Calculated properties

We ran r2SCAN molecular dynamics on one impact of a neutral 25 eV H atom on adsorbate-free amorphous Al2O3 (incident along the normal, aimed at a point 0.1 Å from the highest Al atom, on a line that passes 0.10 Å from Al 0.5 Å below the top and 1.69 Å from O at the top, slab at 0 K, at the moment of the greatest force on the projectile) (remark: one trajectory, not a mean; a learned potential made the glass) and found that its force on the projectile is 93.3 eV/Å, its distance from the projectile to the nearest Al atom is 0.69 Å, its depth of the projectile (below the host's highest atom, negative above it) is -0.17 Å and its kinetic energy of the projectile is 0.57 eV. We ran LAK with a full core hole on r2SCAN geometries on an O atom (neighbours Ga at 1.78 Å (which has 4 O), Ga at 1.79 Å (5 O)) in a-InGaZnO4 model prepared by cooling at 270 K/ps (defect-free, quenched sample 6, rearranged to a lower form, 1 eV broadening, energy scale calibrated to ZnO's measured peak) (remark: such values missed their lab check; a learned potential made the glass) and found that its onset of the O K-edge absorption (where the cross-section reaches 0.25 Mb) is 531.84 eV, its centroid of the O K-edge absorption (over 528 to 548 eV) is 538.42 eV and its peak energy of the O K-edge absorption (the only peak) is 534.7 eV. We ran PBEsol ΔSCF on r2SCAN+rVV10 geometries on a C atom (in C6H18HfN3; bonded to 3 H and N; one of 6 alike) of reacted Hf(NMe2)4 (split into C6H18HfN3 (on Hf and O) and C2H7N (with H from the slab, with no bond to the surface)) on monoclinic HfO2(-111) hydroxylated to 2.3 bridged and 2.3 terminal OH groups/nm² (coverage 0.76 per nm²) (remark: not checked against measurements; other products may be lower) and found that its core-level C 1s binding-energy shift (relative to C bonded to 3 H and N in gaseous Hf(NMe2)4, a mean over 8 such atoms) is -0.29 eV. When an Al-for-Zn substitution next to the H interstitial in zinc selenide ZnSe (charge 0, C3v symmetry, local vibrational mode: the 3rd highest of 3, 2-fold degenerate) is calculated with r²SCAN, the share of the mode's kinetic energy (on the defect's Al) is 0.81, the share of the mode's kinetic energy (on a Se 2.44 Å from the defect's Al, the highest in share of 3 such) is 0.05, the share of the mode's kinetic energy (on a Se 2.44 Å from the defect's Al, the 2nd highest in share of 3 such) is 0.05 and the share of the mode's kinetic energy (on a Se 2.44 Å from the defect's Al, the 3rd highest in share of 3 such) is 0.05. When the band of the twist of CH2 bonded to C and Ru (mixed with the rock of CH2 bonded to C and Ru; the higher in wavenumber of 2 such; one mode per cell) at the reacting site after the step Ru(dmbd)(CO)3 → Ru(dmbd)(CO)2* + CO (dmbd = 2,3-dimethylbutadiene) on β-Si3N4(0001) with NH2 and NH coverages of 6.0 and 6.0 nm⁻² (1.5 nm² cell) is calculated with r2SCAN+rVV10 (remark: not checked against measurements; the product may have lower forms), the infrared intensity (per cell, field normal to the surface) is 0.5 km/mol. When substitutional gallium on an ruthenium site in a-Ru46W28N26 (mean over sites) is calculated with PBEsol on r2SCAN geometries (remark: not checked against measurements; a learned potential made the glass; only 2 sites gave a value), the substitution energy (against bulk Ga and bulk Ru) is -0.35 eV. When an O vacancy with 2 N in place of 2 O beside it near the interface of orthorhombic Hf0.5Zr0.5O2(100) on amorphous SiO2 (0.7 Å into the orthorhombic Hf0.5Zr0.5O2 from interface 1) is calculated with HSE (remark: one site in one model; involves a charge at which two N have bonded as N2 or its anion; the defect moves or rebonds away from this site), the net spin moment (charge state +2) is 0.00 μB. When a surface Ga atom (bonded to 3 O, and to Cl of the adsorbate; 0.2 Å below the adsorbate-free surface's top heavy atom) beside intact adsorbed SiMe3Cl on clean β-Ga2O3(010) surface (coverage 0.73 per nm²) is calculated with r2SCAN+rVV10 (remark: the surface is metastable, as it has a lower form; at best metastable, as a reacted form is lower), the shortest bond length Ga-O is 1.76 Å, the longest bond length Ga-O is 1.84 Å and the bond length Ga-Cl (to the adsorbate) is 2.43 Å. We ran rev-vdW-DF2 on solid FeMn(acac)3(hfac)2 (molecular crystal, space group P-1, 2 formula units per primitive cell, an ordered model of a disordered crystal) (remark: this method missed its lab check on differences between like compounds; this functional's sublimation energies depend on the pseudopotentials) and found that its static sublimation energy (no vibrations) is 167.2 kJ/mol, its sublimation enthalpy at 298 K (estimated as the static energy minus 2RT) is 162.3 kJ/mol, its energy to separate the crystal into unrelaxed molecules is 181.5 kJ/mol and its energy change of a free molecule on relaxing from its shape in the crystal is -14.3 kJ/mol. When the aqueous conversion of [Hf(C3H6NO3)(OH)3(H2O)] (distorted octahedral, singlet, ligand bound by 1 alcohol O and 1 carboxyl O, protonated at amine N) to [Hf(C3H5NO3)(OH)2(H2O)2] (capped octahedral, singlet, ligand bound by 1 alcohol O, 1 amine N and 1 carboxyl O) (balanced by liquid water; ligand, in any protonation state: L-serinate) is calculated with r2SCAN-D4/SMD//B3LYP-D4 with no outer waters (remark: not checked against measurements), the standard Gibbs energy change at 25 °C is -3.6 kJ/mol. We ran HSE06//r2SCAN+rVV10 on the removal of one surface atom as SrF2(g) on reconstructed hydroxylated tetragonal SrTiO3(001) with SrO termination, μ2-OH bridging two Sr plus lattice OH, after adsorption of 3.3 HF/nm² (1.21 nm² cell) (remark: not checked against measurements; an upper bound) and found that its removal energy (at the easiest site found, with any ligands taken from the surface) is 3.77 eV. We ran r²SCAN on a Nb-for-Zr substitution next to a Si-for-Zr substitution in monoclinic ZrO2 (space group P2_1/c) (charge +1, C1 symmetry, local vibrational mode: the 2nd highest of 2, mainly a stretch of O-Si) (remark: its lab check passed, but had no case like this) and found that its isotope shift of the harmonic wavenumber (³⁰Si in place of ²⁸Si at the defect's Si) is -7.4 cm-1 and its isotope shift of the harmonic wavenumber (¹⁸O in place of ¹⁶O at an O 1.65 Å from the defect's Si) is -28.8 cm-1.